Simulation summary

We ran ωB97X-D3(BJ) on gaseous AlF3(PMe3)⁻ (doublet, in loosely held pieces, anion of: trifluoro(trimethylphosphine)aluminium) (remark: the ion is at best metastable) and found that its zero-point energy is 3.295 eV.

When an O atom (bonded to 1 In, 1 Ga and 1 Zn; 3.09 Å from the defect) at an O vacancy holding two H (charge +2; as one H on metal and a hydroxyl; the missing O was bonded to 2 In and 1 Ga; nearest metals Ga at 1.9 Å, In at 2.1 Å, In at 2.2 Å, Ga at 3.2 Å and Ga at 3.2 Å) in amorphous In-Ga-Zn oxide (In:Ga:Zn = 1:3:2) is calculated with LAK on r2SCAN geometries (remark: such values missed their lab check; a learned potential made the glass), the C_Q(¹⁷O) is 4.27 MHz.

We ran r2SCAN with a full core hole on an O atom (neighbours Ga at 1.92 Å (which has 5 O), Zn at 1.92 Å (4 O), Zn at 1.95 Å (4 O), In at 2.41 Å (6 O)) in a-In–Ga–Zn–O with cation ratio In:Ga:Zn = 1:2:1 (defect-free, melt-quenched sample 4, broadened by 1 eV, energy scale aligned to the experimental peak of ZnO) (remark: not checked against measurements; a learned potential made the glass) and found that its O K-edge absorption intensity at the top of peak 1 of 3 (as a cross section) is 0.99 Mb, its maximum cross-section σ_max of O K-edge absorption peak 2 of 3 is 0.74 Mb and its O K-edge absorption cross section at the 3rd of 3 peaks is 0.89 Mb.

When the reaction N2* → 2 N* on Si-terminated NbSi2(10-12) is calculated with harmonic transition-state theory on rev-vdW-DF2 (remark: this method missed its lab check on barriers), the log10 of the forward rate constant in s⁻¹ at 200 °C is 5.7, the log10 of the forward rate constant in s⁻¹ at 300 °C is 6.7, the log10 of the forward rate constant in s⁻¹ at 400 °C is 7.4 and the log10 of the reaction probability per incident gas molecule at 300 °C is -5.1.

When AlH2(acac) adsorbed on Rh(111) (acac: acetylacetonate) is calculated with optB88-vdW//rev-vdW-DF2 (remark: the same calculation in rev-vdW-DF2 missed its lab check on binding energies; some starts fell apart, so it may be short-lived), the adsorption Gibbs free energy ΔG_ads(T, p) at T = 200 °C and p = 10 Pa, harmonic approximation is -0.99 eV, the adsorption Gibbs free energy ΔG_ads(T, p) at T = 300 °C and p = 10 Pa, harmonic approximation is -0.68 eV and the adsorption Gibbs free energy ΔG_ads(T, p) at T = 400 °C and p = 10 Pa, harmonic approximation is -0.38 eV.

We ran TASK on near-interface O vacancy in Si4O5N2/Si(001) (0.4 Å from interface 2 in a-Si4O5N2, coordinated by 2 Si) (remark: one site in one model; shallow levels aren't counted) and found that its most stable charge state over the full Si bandgap is 0.00 e.

When adsorption structure of Si2H6 on dehydrated a-SiO2 bearing 1.4 free OH nm⁻² and strained, surface-exposed silicon atoms (molecular adsorption, coverage 0.69 nm⁻²) is calculated with rev-vdW-DF2//r2SCAN+rVV10 (remark: the same calculation in r2SCAN+rVV10 missed its lab check; one small patch, and a learned potential made the glass; the surface is metastable, as it has a lower form; at best metastable, as a reacted form is lower in r2SCAN+rVV10), the adsorption energy E_ads (negative = exothermic) is -0.48 eV.

When one Ar atom in SiBCN (amorphous, 8 at% H, model formula Si28B24N54C8H10) (one cell's bottleneck, ring composition 4 Si, 4 B, 2 C, 6 N, center 1.71 Å from the nearest unperturbed host atom, shortest guest–host distance 2.22 Å (Ar–H)) is calculated with transition-state theory on r2SCAN+rVV10 (remark: not checked against measurements; the glass is a bond-switching model; may hold only below about 10^5 Pa; uncertain by an order of magnitude or more; a real film may be far more permeable), the log10 of that cell's dilute-gas permeability in mol/(m s Pa) at 25 °C is -38.3.

When the reaction O-H* + Ru(tmm)(CO)3 → O-Ru(CO)3(tmm·H)* (Ru(tmm)(CO)3 = tricarbonyl(trimethylenemethane)ruthenium) at a full inhibitor layer of (dimethylamino)trimethylsilane (bound by SiMe3(NMe2) + H* → SiC3H9* + C2H7N; 2.7 per nm²) on amorphous Al2O3 with 7.2 OH per nm² (1.11 nm² cell, gas at 10 Pa) is calculated with transition-state theory on r2SCAN+rVV10 (remark: not checked against measurements; one patch of a glass that a learned potential made; the slab has a lower form; with estimated vibrations), the Arrhenius activation energy referenced to the adsorbed state at 250 °C is 2.57 eV, the base-10 logarithm of the Arrhenius A factor for reaction from the adsorbed precursor state in s⁻¹ at 250 °C is 12.0, the lg(k/s⁻¹) for the reaction starting from the adsorbed state, 250 °C is -12.8, the log10 of the reverse rate constant in s⁻¹ at 250 °C is 5.3 and the log₁₀ of the forward reaction rate per surface site (s⁻¹) at 250 °C, back reaction ignored is -20.8.

When a Cl atom (bonded to In, and to In of the surface) of intact adsorbed InCl3 on amorphous InGaZnO4 with 6.9 OH groups/nm² (areal coverage of 0.86 per square nanometer) is calculated with r2SCAN ΔSCF on r2SCAN+rVV10 geometries (remark: not checked against measurements; one small patch, and a learned potential made the glass; the surface is metastable, as it has a lower form; partly dissociated, with a bond stretched by over 18%; a bond of the surface opens), the ΔBE(Cl 2p3/2) vs. Cl bonded to In in InCl3(g) is -2.29 eV, the initial-state Cl 2p3/2 chemical shift referenced to In-bonded Cl in the free InCl3 molecule is -0.93 eV and the screening contribution to the Cl 2p3/2 binding energy shift with respect to Cl bound to In in gaseous InCl3 is -1.36 eV.

We ran r2SCAN on an interstitial O2 molecule in amorphous In-Zn oxide (In:Zn = 1:5) (at a site beside a void where it rests at charge 0 as a triplet O2 molecule, with O bonded to Zn at 2.35 Å, Zn at 2.46 Å, and O bonded to Zn at 2.43 Å) (remark: a learned potential made the glass; not checked against measurements, and a related check on crystals missed; one site in one model) and found that its effective correlation energy U is 0.18 eV.

When a freestanding HfO2 membrane with (001) faces and 4 cation layers, derived from the monoclinic P21/c polymorph (double-sided H2O adsorption, 2 per side per 26 Å² cell) is calculated with PBEsol on r2SCAN+rVV10 geometries (remark: not checked against measurements; sensitive to the arrangement of H), the magnitude of the vacuum-level offset between the two faces is 0.01 eV.

When gaseous ReOF4 (name: tetrafluorooxorhenium) is calculated with binary-encounter-Bethe (BEB) theory on Hartree-Fock orbitals with an ωB97M-V threshold (remark: not checked against measurements; Hartree-Fock's electronic state may differ from DFT's), the electron-impact total ionization cross section (TICS) at 100 eV is 8.05 Å², the electron-impact total ionization cross section (TICS) at 200 eV is 7.64 Å², the electron-impact total ionization cross section (TICS) at 500 eV is 5.17 Å² and the electron-impact total ionization cross section (TICS) at 1000 eV is 3.33 Å².

We ran scalar-relativistic r2SCAN on the beryllium–xenon neutral-atom pair in isolation (lowest-energy electronic solution found, classical scattering integral over the repulsive part of the pair potential, Xe impact on Be at rest, energy as E_lab) (remark: not checked against measurements) and found that its stopping cross section due to elastic nuclear collisions at 1557 eV is 544 eV Å², its stopping cross section due to elastic nuclear collisions at 4671 eV is 832 eV Å², its stopping cross section due to elastic nuclear collisions at 15568 eV is 1200 eV Å² and its stopping cross section due to elastic nuclear collisions at 46705 eV is 1450 eV Å².

We ran r2SCAN ΔSCF on r2SCAN+rVV10 geometries on an N atom (bonded to 2 C and Ta; one of 2 alike) of intact adsorbed Ta(NMe2)5 on clean Mo(110) surface (areal coverage of 0.89 per square nanometer) (remark: its lab check passed, but had no case like this; partly dissociated, with a bond stretched by over 18%; at best metastable, as a reacted form is lower; the hole is probably overscreened in this small cell; a charge-transfer final state, so the main line may lie higher) and found that its N 1s XPS peak position on a Fermi-referenced binding-energy scale calibrated with one measured line is 397.97 eV.

We ran DD-RSH-CAM on P on In's site in zinc-blende InSb (F-43m) (remark: an unsure finite-size correction; a charge may not be stable; a lower state may be missing; spin-orbit coupling matters here, and is left out; this method missed its lab check) and found that its (2+/+) double donor level above the valence band is 0.11 eV and its (2+/+) double donor level below the conduction band is 0.33 eV.